First-principles data

At the the study of adsorption in HSE06+D4 (starting from r2SCAN's structures) level, a (001) slab of Rh₃SbSc (I4mm) shows a HSE06+D4 adsorption energy of hydrogen of -1.10 eV.

At the r2SCAN meta-GGA level, CuZn4Sn3P16O48 (P1) shows an average volume per atom of 13.0 Å^3/atom.

At the r2SCAN meta-GGA level, As₄Fe₄KSr (P4/mmm) shows a shear elastic modulus of 27 GPa and an E-modulus of 67 GPa.

According to r2SCAN+rVV10, against HSE06's band edges, Al at an interstitial site (Alᵢ) in AgAs₂In₃Te₂ (P4̄m2) has a depth ΔE of the deepest defect level from the closer of Ec and Ev of 0.17 eV.